Computed values

CeFeCoP2 in No. 119
functional: optB86b-vdW
remark: doubtful: it includes the strain energy of another functional's geometry
enthalpy of mixing ΔH_mix from the I4/mmm end members CeFe2P2 and CeCo2P2: 11.35 meV per atom